crystal & system & functional & remark & oxygen 1s core-level binding energy minus its mean value in the film without defects [eV] \\
\hline
a-InGaZnO$_4$ (cooling rate 3 K/ps) & O atom (neighbours Ga at 1.87 Å (which has 5 O), Zn at 2.05 Å (4 O), In at 2.14 Å (6 O), Zn at 2.17 Å (5 O); 3.65 Å from the defect) at interstitial H (charge -1; as H on metal; nearest metals In at 1.9 Å, Zn at 1.9 Å, Zn at 2.5 Å, In at 3.2 Å and In at 3.3 Å) & r²SCAN ΔSCF & not checked against measurements; a learned potential made the glass; usually not the lowest form at this charge; includes a lasting rearrangement of the glass; without the cell's charged background, about 0.2 eV higher per unit of positive charge & -0.82 \\